Calculated properties

* BaLa2ZnO5 (I4/mcm): DD-r2SCANH with spin-orbit coupling excess of the least direct gap over the band gap by DD-r2SCANH 0.34 eV
* TiCrH3 (#129): r2SCAN meta-GGA density 4.44 g/cm³, energy above competing phases 39 meV/atom, cohesive energy 3.33 eV/atom, states at Fermi level 0.24 per eV per atom
* Pd5InP (P4/mmm): DFT (PBEsol) volume 15.2 Å³ per atom
* MgAgCd (I4mm): DFT (PBEsol) volume 18.5 Å³ per atom
* Cs2Al2As2O7 (Imm2): r2SCAN meta-GGA static dielectric constant 6.7
* RbBiO3 (#221): anisotropic Eliashberg theory in PBEsol superconducting temperature by anisotropic Eliashberg theory 13.6 K
* CaPb2AuO6 (#65): r2SCAN meta-GGA magnetic moment 0.00 μB per atom
* ZrMoTc2 (#225): DFT (PBEsol) density 10.07 g/cm³, states at Fermi level 0.39 per eV per atom